Calculated properties

compound, symmetry, functional, spontaneous electric polarisation (Ps) [μC/cm2]
AgBiSeS, Pmn21, "r2SCAN+D4, at 0 K, by one route", 38.1